r2SCAN+rVV10//rev-vdW-DF2 gives AlH3Cl(ads) on Al3Ta(110) with Al termination (remark: the same calculation in rev-vdW-DF2 missed its lab check) a formation energy (against Al(s), HCl(g) and H2(g)) of -2.52 eV.